Calculated properties

Q: What does PBEsol give for rocksalt germanium carbide?
A: The formation enthalpy is 1.15 eV/atom.

Task: estimate the r2SCAN result for Y2ScTiO6 [I4/m] (remark: doubtful: it includes the strain energy of another functional's geometry).
Answer: formation enthalpy -3.52 eV/atom

When MgAg (Pm-3m) is measured, the formation enthalpy is -37 kJ/mol.
Q: What does SevenNet-0 (machine-learned potential) give for MgAg [R-3m]?
A: The formation enthalpy is -0.14 eV/atom.

Q: What does PBEsol give for Cs2NaMnF6 [Fm-3m]?
A: The formation enthalpy is -2.71 eV/atom.

Q: What does r2SCAN give for ScCdSi [P-6m2]?
A: The formation enthalpy is -0.28 eV/atom.

Experiment gives AlN (P63mc) a formation enthalpy of -318 kJ/mol (hexagonal, 298 K).
Task: estimate the PBEsol result for wurtzite aluminum nitride [P6_3mc].
Answer: formation enthalpy -1.64 eV/atom

Q: What does WC give for a two-dimensional crystal of Sc4S3Se3 (remark: doubtful: it includes the strain energy of another functional's geometry)?
A: The formation enthalpy is -1.78 eV/atom.

Experimentally, InSb (zincblende, F-43m) has a formation enthalpy of -29.3 kJ/mol (298 K).
Task: estimate the MACE-MPA-0 (machine-learned potential) result for indium antimonide (InSb) [P-6m2].
Answer: formation enthalpy 0.11 eV/atom

Task: estimate the PBEsol result for W3MoSi8 [P2/m].
Answer: formation enthalpy -0.48 eV/atom

Task: estimate the PET-OMAD-S (machine-learned potential) result for Bi4Se3Te3 [C2/m] (remark: doubtful: it includes the strain energy of another functional's geometry).
Answer: formation enthalpy -0.29 eV/atom

Task: estimate the PBE result for Al3In2P3Sb2 [Cm].
Answer: formation enthalpy -0.30 eV/atom

Q: What does SCAN give for B2NSb [P-6m2] (remark: doubtful: it includes the strain energy of another functional's geometry)?
A: The formation enthalpy is 1.66 eV/atom.